Simulation summary

At the r²SCAN+SOC level, Al1 Ba1 Mg1 (I4/mmm, tetragonal) (+2% uniaxial strain along [110]) shows a density of states within about 0.2 eV of the Fermi level of 0.655 states/eV per atom, an energy relative to the unstrained cell of 1.927 meV/atom and a uniaxial stress, positive in tension of 0.916 GPa.